Simulation summary

PbNiC2O6 [R-3m], at 5 GPa by r2SCAN -> harmonic mean of the directional hole effective masses 3.074 mₑ, largest atomic spin magnetic moment 1.719 μB
Ca3STe2 [P-3m1] by AM05 -> harmonic mean of the directional hole effective masses 0.351 mₑ, Hill-averaged shear modulus G_H 28.54 GPa, Young's modulus E in the Hill approximation 70.44 GPa, elastic tensor component C11 78.72 GPa, elastic tensor component C12 24.11 GPa
C7H9NO2S [P1], at 2 GPa by TASK (remark: doubtful) -> harmonic mean of the directional hole effective masses 2.792 mₑ
rubidium tantalum telluride Rb3TaTe4 [I-43m], biaxially strained by +3.6% in the (001) plane by r2SCAN -> harmonic mean of the directional hole effective masses 0.924 mₑ, total energy per atom referenced to zero strain 9.235 meV atom⁻¹, mean in-plane stress σ_∥ (positive = tensile) 0.887 GPa